At the WC level, a neutral carbon vacancy in V2CGe (space group R3m, No. 160) (28-atom cell) shows an electronic DOS in a window of about ±0.4 eV centered on the Fermi energy of 0.645 states/eV per atom.